First-principles data

The reaction GaCl3(g) → GaCl2* + Cl* (dissociative adsorption; GaCl2 goes to the As atom and Cl to the Ga atom) at two bonded surface atoms (bare Ga and bare As) on (111)A-oriented GaAs with a clean 2×2 surface (1.66 nm² cell) was studied in r²SCAN+rVV10 (remark: not checked against measurements), where its adsorption energy prior to reaction, negative for binding equals -1.82 eV and its best-site reaction energy, separated reactants to product (best of the sites found) equals 0.07 eV.